half-Heusler YNiBi (under biaxial strain of +2% in the (001) plane, other dimensions fixed) was studied in PBEsol (remark: without LO-TO splitting), where its top optical phonon equals 176 cm⁻¹.
CuScTe₂ [I-42d] was studied in SevenNet-l3i5 (machine-learned potential) (remark: without LO-TO splitting), where its top optical phonon equals 226 cm⁻¹.
C5H12Cl2N4OZn [P-1] was studied in PET-OMat-S+D3(BJ) (machine-learned potential) (remark: without LO-TO splitting), where its top optical phonon equals 3481 cm⁻¹.
Li₃AsSe₄ [P-43m] was studied in PBEsol (remark: without LO-TO splitting), where its top optical phonon equals 372 cm⁻¹.
Ag7Ga [Fmmm] was studied in HSE06 (remark: without LO-TO splitting), where its top optical phonon equals 159 cm⁻¹.
Within PBEsol, CaAgGa₃ [I-4m2] (remark: without LO-TO splitting) is found to have a top optical phonon of 238 cm⁻¹.
Within SevenNet-0 (machine-learned potential), In₃Al₂P₄As [R3m] (remark: without LO-TO splitting) is found to have a top optical phonon of 399 cm⁻¹.
Cu₂CdSiS₂Se₂ [Fmm2] was studied in r2SCAN (remark: without LO-TO splitting), where its top optical phonon equals 464 cm⁻¹.
Ir₂AlB [Cmcm] was studied in PET-OMat-S (machine-learned potential) (remark: without LO-TO splitting), where its top optical phonon equals 630 cm⁻¹.
Within PET-OMat-S (machine-learned potential), Ti₂NbRuN₄ [P-6m2] (remark: without LO-TO splitting) is found to have a top optical phonon of 588 cm⁻¹.
Cu₂PbS₂Te [Imm2] was studied in MACE-MPA-0 (machine-learned potential) (remark: doubtful: it relaxed to a cell whose proportions differ from the given one's by over 8%; without LO-TO splitting), where its top optical phonon equals 272 cm⁻¹.
V₂Hf₂O₇ [C2/m] was studied in PET-OMat-S (machine-learned potential) (remark: without LO-TO splitting), where its top optical phonon equals 938 cm⁻¹.